Relaxed structures from a DFT study of EtOH adsorbed on AlN(10-10), with one NH2 on each top Al and one H on each top N

They can include metastable forms and reference structures, such as a clean host or a free molecule. Learned potentials proposed many of the starting structures, and made any amorphous part.

A slab (Al48C2H42N60O), relaxed in r2SCAN+rVV10 with the first 72 atoms held:
153
Lattice="10.556 0 0 -4.6852 8.7729 0 0 0 35" pbc="T T F"
H 1.182 0.505 5
H 3.92 1.971 5
H 6.657 3.428 5
H -1.161 4.895 5
H 1.577 6.352 5
H 4.315 7.818 5
H 2.739 0.37 5.476
H 5.476 1.83 5.475
H 8.215 3.294 5.476
H 0.396 4.754 5.475
H 3.135 6.218 5.476
H 5.872 7.679 5.476
N 1.778 0.233 5.77
N 4.515 1.695 5.77
N 7.253 3.156 5.771
N -0.566 4.62 5.77
N 2.173 6.081 5.771
N 4.91 7.544 5.77
H 8.093 1.277 6.665
H 0.274 2.738 6.665
H 3.012 4.201 6.665
H 5.75 5.662 6.665
H -2.068 7.125 6.665
H 0.67 8.586 6.665
Al 1.391 0.721 7.49
Al 4.128 2.183 7.49
Al 6.866 3.645 7.49
Al -0.952 5.107 7.49
Al 1.786 6.569 7.49
Al 4.524 8.031 7.49
N 8.298 0.921 7.607
N 0.48 2.384 7.607
N 3.218 3.846 7.607
N 5.955 5.308 7.607
N -1.863 6.77 7.607
N 0.875 8.232 7.607
N 3.023 0.95 8.423
N 5.761 2.412 8.423
N -2.057 3.875 8.423
N 0.681 5.337 8.423
N 3.418 6.799 8.423
N -4.4 8.261 8.423
Al 6.633 0.752 8.457
Al 9.371 2.214 8.457
Al 1.553 3.676 8.457
Al 4.29 5.138 8.457
Al 7.028 6.6 8.457
Al -0.79 8.062 8.457
Al 0.003 0.001 10.213
N 6.924 0.212 10.232
Al 2.741 1.463 10.213
N -0.894 1.674 10.232
Al 5.479 2.925 10.213
N 1.843 3.136 10.232
Al -2.339 4.387 10.213
N 4.581 4.598 10.232
Al 0.398 5.849 10.213
N -3.237 6.06 10.232
Al 3.136 7.311 10.213
N -0.499 7.522 10.232
Al 5.278 0.001 11.131
N 1.648 0.213 11.116
Al 8.016 1.463 11.131
N 4.386 1.676 11.116
Al 0.198 2.925 11.131
N 7.124 3.138 11.116
Al 2.936 4.387 11.131
N -0.695 4.6 11.116
Al 5.673 5.849 11.131
N 2.043 6.062 11.116
Al -2.145 7.311 11.131
N 4.781 7.524 11.116
Al 1.368 0.733 12.907
N 8.296 0.944 12.919
Al 4.106 2.193 12.907
N 0.476 2.406 12.921
Al 6.844 3.657 12.903
N 3.214 3.867 12.921
Al -0.974 5.117 12.905
N 5.95 5.331 12.92
Al 1.765 6.58 12.904
N -1.867 6.792 12.918
Al 4.504 8.043 12.908
N 0.871 8.255 12.918
Al 6.651 0.732 13.819
N 3.013 0.944 13.809
Al -1.168 2.192 13.826
N 5.753 2.407 13.803
Al 1.57 3.652 13.825
N 8.489 3.865 13.801
Al 4.306 5.117 13.823
N 0.675 5.327 13.8
Al -3.514 6.583 13.82
N 3.411 6.79 13.804
Al -0.775 8.043 13.818
N -4.406 8.258 13.814
Al -0.014 0.026 15.594
N 6.935 0.214 15.603
Al 2.726 1.478 15.588
N -0.887 1.684 15.617
Al 5.463 2.95 15.577
N 1.849 3.136 15.62
Al 8.196 4.408 15.574
N 4.583 4.607 15.618
Al 0.379 5.87 15.571
N -3.237 6.065 15.605
Al 3.122 7.33 15.579
N -0.493 7.527 15.601
N 1.656 0.189 16.448
N 4.4 1.649 16.411
N 7.126 3.118 16.43
N -0.698 4.588 16.411
N 2.044 6.04 16.43
N 4.782 7.504 16.432
Al 8.031 1.444 16.548
Al 2.948 4.37 16.546
Al 5.691 5.847 16.544
Al -2.121 7.283 16.539
Al 0.618 8.753 16.528
Al 0.207 2.933 16.552
H -0.911 4.961 17.348
H 1.54 0.481 17.423
H 4.25 1.934 17.381
H 6.927 3.444 17.382
H 1.826 6.383 17.373
H 4.568 7.886 17.366
N -1.739 6.731 18.242
N 8.403 0.923 18.261
N 0.429 2.618 18.322
N 3.319 3.938 18.308
N 6.033 5.387 18.285
N 0.925 8.284 18.267
H -0.802 6.996 18.542
H 9.3 1.29 18.58
H 4.244 4.254 18.6
H 7.009 5.404 18.561
H 1.877 8.331 18.608
H 1.233 2.182 18.752
H 3.227 2.358 18.931
H 7.731 1.093 18.998
H -0.075 3.148 19.019
H 2.642 4.295 18.975
H 5.515 5.833 19.032
H -2.365 7.006 18.988
H 0.321 8.713 18.96
O 3.094 1.414 19.267
C 2.937 1.475 20.677
H -3.176 8.642 20.718
H 2.207 2.254 20.944
H -1.496 8.126 20.942
C 2.463 0.132 21.182
H 3.889 1.746 21.156
H 2.325 0.151 22.265

A slab (Al48C2H42N60O), relaxed in r2SCAN+rVV10 with the first 72 atoms held:
153
Lattice="10.556 0 0 -4.6852 8.7729 0 0 0 35" pbc="T T F"
H 1.182 0.505 5
H 3.92 1.971 5
H 6.657 3.428 5
H -1.161 4.895 5
H 1.577 6.352 5
H 4.315 7.818 5
H 2.739 0.37 5.476
H 5.476 1.83 5.475
H 8.215 3.294 5.476
H 0.396 4.754 5.475
H 3.135 6.218 5.476
H 5.872 7.679 5.476
N 1.778 0.233 5.77
N 4.515 1.695 5.77
N 7.253 3.156 5.771
N -0.566 4.62 5.77
N 2.173 6.081 5.771
N 4.91 7.544 5.77
H 8.093 1.277 6.665
H 0.274 2.738 6.665
H 3.012 4.201 6.665
H 5.75 5.662 6.665
H -2.068 7.125 6.665
H 0.67 8.586 6.665
Al 1.391 0.721 7.49
Al 4.128 2.183 7.49
Al 6.866 3.645 7.49
Al -0.952 5.107 7.49
Al 1.786 6.569 7.49
Al 4.524 8.031 7.49
N 8.298 0.921 7.607
N 0.48 2.384 7.607
N 3.218 3.846 7.607
N 5.955 5.308 7.607
N -1.863 6.77 7.607
N 0.875 8.232 7.607
N 3.023 0.95 8.423
N 5.761 2.412 8.423
N -2.057 3.875 8.423
N 0.681 5.337 8.423
N 3.418 6.799 8.423
N -4.4 8.261 8.423
Al 6.633 0.752 8.457
Al 9.371 2.214 8.457
Al 1.553 3.676 8.457
Al 4.29 5.138 8.457
Al 7.028 6.6 8.457
Al -0.79 8.062 8.457
Al 0.003 0.001 10.213
N 6.924 0.212 10.232
Al 2.741 1.463 10.213
N -0.894 1.674 10.232
Al 5.479 2.925 10.213
N 1.843 3.136 10.232
Al -2.339 4.387 10.213
N 4.581 4.598 10.232
Al 0.398 5.849 10.213
N -3.237 6.06 10.232
Al 3.136 7.311 10.213
N -0.499 7.522 10.232
Al 5.278 0.001 11.131
N 1.648 0.213 11.116
Al 8.016 1.463 11.131
N 4.386 1.676 11.116
Al 0.198 2.925 11.131
N 7.124 3.138 11.116
Al 2.936 4.387 11.131
N -0.695 4.6 11.116
Al 5.673 5.849 11.131
N 2.043 6.062 11.116
Al -2.145 7.311 11.131
N 4.781 7.524 11.116
Al 1.37 0.731 12.904
N 8.293 0.943 12.918
Al 4.11 2.195 12.908
N 0.476 2.406 12.918
Al 6.844 3.657 12.907
N 3.217 3.869 12.919
Al -0.974 5.118 12.907
N 5.952 5.33 12.921
Al 1.764 6.581 12.904
N -1.866 6.791 12.921
Al 4.502 8.041 12.905
N 0.871 8.256 12.92
Al 6.648 0.734 13.821
N 3.017 0.941 13.802
Al -1.171 2.194 13.817
N 5.755 2.409 13.814
Al 1.571 3.657 13.817
N 8.489 3.868 13.809
Al 4.308 5.117 13.826
N 0.673 5.332 13.804
Al -3.51 6.576 13.825
N 3.409 6.79 13.803
Al -0.774 8.041 13.823
N -4.405 8.25 13.8
Al 10.54 0.021 15.57
N 6.925 0.218 15.607
Al 2.728 1.482 15.576
N -0.891 1.676 15.6
Al 5.462 2.951 15.594
N 1.857 3.14 15.6
Al -2.352 4.403 15.589
N 4.59 4.609 15.618
Al 0.382 5.873 15.579
N -3.23 6.06 15.621
Al 3.117 7.333 15.575
N -0.497 7.531 15.618
N 1.648 0.193 16.423
N 4.387 1.656 16.432
N 7.131 3.114 16.448
N -0.677 4.57 16.412
N 2.046 6.043 16.431
N 4.779 7.511 16.415
Al 8.039 1.437 16.543
Al 0.225 2.9 16.522
Al 2.951 4.369 16.547
Al -2.134 7.298 16.543
Al 0.611 8.771 16.544
Al 5.686 5.855 16.555
H 1.429 0.539 17.365
H 4.171 2.035 17.366
H 7.011 3.409 17.422
H -0.828 4.833 17.388
H 1.847 6.368 17.384
H 4.569 7.881 17.353
N 8.416 0.897 18.252
N 0.548 2.408 18.253
N 3.317 3.852 18.263
N 5.912 5.537 18.325
N -1.772 6.886 18.311
N 0.951 8.311 18.287
H 9.36 1.133 18.549
H 1.499 2.484 18.591
H 4.219 4.206 18.581
H -0.846 7.201 18.6
H 1.929 8.337 18.56
H 6.714 5.109 18.767
H -0.066 2.819 18.947
H -1.844 5.313 18.918
H 7.798 1.185 19
H 2.648 4.037 18.999
H 5.388 6.05 19.02
H -2.451 7.25 18.972
H 0.437 8.771 19.029
O -1.93 4.352 19.23
C -1.82 4.348 20.645
H 0.337 4.209 20.725
H -0.282 5.862 20.788
H 8.567 3.317 20.972
C -0.463 4.838 21.122
H -2.616 4.962 21.092
H -0.405 4.82 22.213

A slab (Al48C2H42N60O), relaxed in r2SCAN+rVV10 with the first 72 atoms held:
153
Lattice="10.556 0 0 -4.6852 8.7729 0 0 0 35" pbc="T T F"
H 1.182 0.505 5
H 3.92 1.971 5
H 6.657 3.428 5
H -1.161 4.895 5
H 1.577 6.352 5
H 4.315 7.818 5
H 2.739 0.37 5.476
H 5.476 1.83 5.475
H 8.215 3.294 5.476
H 0.396 4.754 5.475
H 3.135 6.218 5.476
H 5.872 7.679 5.476
N 1.778 0.233 5.77
N 4.515 1.695 5.77
N 7.253 3.156 5.771
N -0.566 4.62 5.77
N 2.173 6.081 5.771
N 4.91 7.544 5.77
H 8.093 1.277 6.665
H 0.274 2.738 6.665
H 3.012 4.201 6.665
H 5.75 5.662 6.665
H -2.068 7.125 6.665
H 0.67 8.586 6.665
Al 1.391 0.721 7.49
Al 4.128 2.183 7.49
Al 6.866 3.645 7.49
Al -0.952 5.107 7.49
Al 1.786 6.569 7.49
Al 4.524 8.031 7.49
N 8.298 0.921 7.607
N 0.48 2.384 7.607
N 3.218 3.846 7.607
N 5.955 5.308 7.607
N -1.863 6.77 7.607
N 0.875 8.232 7.607
N 3.023 0.95 8.423
N 5.761 2.412 8.423
N -2.057 3.875 8.423
N 0.681 5.337 8.423
N 3.418 6.799 8.423
N -4.4 8.261 8.423
Al 6.633 0.752 8.457
Al 9.371 2.214 8.457
Al 1.553 3.676 8.457
Al 4.29 5.138 8.457
Al 7.028 6.6 8.457
Al -0.79 8.062 8.457
Al 0.003 0.001 10.213
N 6.924 0.212 10.232
Al 2.741 1.463 10.213
N -0.894 1.674 10.232
Al 5.479 2.925 10.213
N 1.843 3.136 10.232
Al -2.339 4.387 10.213
N 4.581 4.598 10.232
Al 0.398 5.849 10.213
N -3.237 6.06 10.232
Al 3.136 7.311 10.213
N -0.499 7.522 10.232
Al 5.278 0.001 11.131
N 1.648 0.213 11.116
Al 8.016 1.463 11.131
N 4.386 1.676 11.116
Al 0.198 2.925 11.131
N 7.124 3.138 11.116
Al 2.936 4.387 11.131
N -0.695 4.6 11.116
Al 5.673 5.849 11.131
N 2.043 6.062 11.116
Al -2.145 7.311 11.131
N 4.781 7.524 11.116
Al 1.37 0.732 12.907
N 8.294 0.944 12.92
Al 4.106 2.193 12.906
N 0.476 2.406 12.92
Al 6.846 3.655 12.905
N 3.212 3.867 12.918
Al -0.971 5.119 12.905
N 5.951 5.33 12.918
Al 1.765 6.582 12.907
N -1.866 6.793 12.918
Al 4.503 8.044 12.906
N 0.87 8.255 12.921
Al 6.649 0.729 13.825
N 3.016 0.943 13.809
Al -1.168 2.19 13.824
N 5.754 2.404 13.802
Al 1.568 3.655 13.823
N -2.062 3.866 13.802
Al 4.302 5.119 13.815
N 0.674 5.33 13.806
Al -3.512 6.583 13.815
N 3.412 6.795 13.807
Al -0.775 8.041 13.825
N -4.408 8.255 13.807
Al -0.008 0.02 15.586
N 6.927 0.214 15.615
Al 2.72 1.481 15.588
N -0.891 1.672 15.615
Al 5.457 2.944 15.573
N 1.843 3.139 15.612
Al -2.348 4.413 15.573
N 4.575 4.6 15.601
Al 0.391 5.872 15.584
N -3.232 6.067 15.601
Al 3.121 7.333 15.586
N -0.498 7.523 15.613
N 1.654 0.186 16.436
N 4.391 1.656 16.427
N 7.131 3.12 16.412
N -0.683 4.582 16.427
N 2.058 6.043 16.434
N 4.791 7.498 16.432
Al 8.025 1.45 16.547
Al 2.941 4.369 16.543
Al 5.691 5.818 16.508
Al -2.13 7.294 16.545
Al 0.21 2.904 16.553
Al 0.603 8.752 16.552
H 1.476 0.559 17.381
H 4.25 2.014 17.378
H 6.938 3.467 17.355
H -0.906 4.905 17.375
H 1.833 6.421 17.368
H 4.677 7.764 17.416
N 8.159 1.099 18.323
N 0.517 2.373 18.273
N 3.245 3.862 18.276
N 5.948 5.379 18.281
N -1.878 6.755 18.276
N 0.926 8.214 18.269
H 2.688 3.092 18.627
H 6.907 5.321 18.612
H -0.937 6.786 18.648
H 1.759 8.687 18.624
H 8.759 0.401 18.748
H -0.217 1.8 18.674
H 5.389 4.62 18.658
H 7.986 1.827 19.003
H 0.757 3.07 18.966
H 3.263 4.569 19.001
H -2.496 7.127 18.989
H 0.197 8.335 18.961
H 5.58 6.842 19.094
O 5.43 7.79 19.403
H 2.957 7.189 20.247
H 4.005 5.847 20.75
C 4.976 7.774 20.749
C 3.753 6.894 20.936
H 9.428 0.038 21.012
H 5.784 7.448 21.417
H 3.372 6.968 21.957

A slab (Al48C2H42N60O), relaxed in r2SCAN+rVV10 with the first 72 atoms held:
153
Lattice="10.556 0 0 -4.6852 8.7729 0 0 0 35" pbc="T T F"
H 1.182 0.505 5
H 3.92 1.971 5
H 6.657 3.428 5
H -1.161 4.895 5
H 1.577 6.352 5
H 4.315 7.818 5
H 2.739 0.37 5.476
H 5.476 1.83 5.475
H 8.215 3.294 5.476
H 0.396 4.754 5.475
H 3.135 6.218 5.476
H 5.872 7.679 5.476
N 1.778 0.233 5.77
N 4.515 1.695 5.77
N 7.253 3.156 5.771
N -0.566 4.62 5.77
N 2.173 6.081 5.771
N 4.91 7.544 5.77
H 8.093 1.277 6.665
H 0.274 2.738 6.665
H 3.012 4.201 6.665
H 5.75 5.662 6.665
H -2.068 7.125 6.665
H 0.67 8.586 6.665
Al 1.391 0.721 7.49
Al 4.128 2.183 7.49
Al 6.866 3.645 7.49
Al -0.952 5.107 7.49
Al 1.786 6.569 7.49
Al 4.524 8.031 7.49
N 8.298 0.921 7.607
N 0.48 2.384 7.607
N 3.218 3.846 7.607
N 5.955 5.308 7.607
N -1.863 6.77 7.607
N 0.875 8.232 7.607
N 3.023 0.95 8.423
N 5.761 2.412 8.423
N -2.057 3.875 8.423
N 0.681 5.337 8.423
N 3.418 6.799 8.423
N -4.4 8.261 8.423
Al 6.633 0.752 8.457
Al 9.371 2.214 8.457
Al 1.553 3.676 8.457
Al 4.29 5.138 8.457
Al 7.028 6.6 8.457
Al -0.79 8.062 8.457
Al 0.003 0.001 10.213
N 6.924 0.212 10.232
Al 2.741 1.463 10.213
N -0.894 1.674 10.232
Al 5.479 2.925 10.213
N 1.843 3.136 10.232
Al -2.339 4.387 10.213
N 4.581 4.598 10.232
Al 0.398 5.849 10.213
N -3.237 6.06 10.232
Al 3.136 7.311 10.213
N -0.499 7.522 10.232
Al 5.278 0.001 11.131
N 1.648 0.213 11.116
Al 8.016 1.463 11.131
N 4.386 1.676 11.116
Al 0.198 2.925 11.131
N 7.124 3.138 11.116
Al 2.936 4.387 11.131
N -0.695 4.6 11.116
Al 5.673 5.849 11.131
N 2.043 6.062 11.116
Al -2.145 7.311 11.131
N 4.781 7.524 11.116
Al 1.369 0.732 12.906
N 8.295 0.944 12.92
Al 4.107 2.194 12.906
N 0.477 2.406 12.92
Al 6.844 3.656 12.905
N 3.215 3.868 12.92
Al -0.974 5.118 12.906
N 5.952 5.33 12.919
Al 1.764 6.58 12.905
N -1.866 6.793 12.919
Al 4.502 8.042 12.906
N 0.872 8.255 12.92
Al 6.65 0.732 13.822
N 3.015 0.943 13.806
Al -1.168 2.193 13.822
N 5.753 2.405 13.805
Al 1.57 3.656 13.823
N 8.49 3.866 13.804
Al 4.307 5.118 13.823
N 0.673 5.329 13.804
Al -3.511 6.58 13.821
N 3.41 6.791 13.805
Al -0.773 8.043 13.822
N -4.408 8.254 13.805
Al 10.543 0.02 15.58
N 6.932 0.22 15.613
Al 2.723 1.482 15.582
N -0.886 1.68 15.612
Al 5.461 2.944 15.58
N 1.852 3.143 15.613
Al 8.198 4.407 15.578
N 4.589 4.604 15.612
Al 0.381 5.87 15.578
N -3.231 6.066 15.609
Al 3.119 7.332 15.58
N -0.49 7.53 15.609
N 1.652 0.188 16.43
N 4.389 1.651 16.432
N 7.126 3.116 16.43
N -0.693 4.578 16.424
N 2.046 6.039 16.428
N 4.784 7.501 16.429
Al 8.037 1.453 16.545
Al 0.217 2.916 16.543
Al 2.956 4.376 16.545
Al 5.694 5.838 16.544
Al -2.123 7.296 16.543
Al 0.613 8.761 16.544
H 1.439 0.543 17.372
H 4.184 2.012 17.373
H 6.922 3.472 17.373
H -0.901 4.934 17.366
H 1.839 6.396 17.37
H 4.58 7.853 17.373
N 8.416 0.966 18.267
N 0.604 2.433 18.261
N 3.346 3.888 18.266
N 6.074 5.351 18.269
N -1.738 6.796 18.257
N 1.003 8.268 18.264
H -0.771 6.93 18.539
H 9.379 1.072 18.568
H 1.561 2.573 18.565
H 4.306 4.048 18.559
H 7.037 5.517 18.551
H 1.964 8.42 18.556
H 7.825 1.252 19.036
H -0.004 2.666 19.034
H 2.745 4.159 19.033
H 5.486 5.685 19.022
H -2.323 7.093 19.03
H 0.404 8.548 19.03
H 2.944 0.743 19.475
C 3.065 0.91 20.547
H 4.018 1.418 20.711
H 2.26 1.569 20.877
H -0.856 7.711 20.96
O -2.936 7.766 21.027
C -1.667 8.373 21.293
H -2.963 6.916 21.475
H -1.546 8.537 22.371
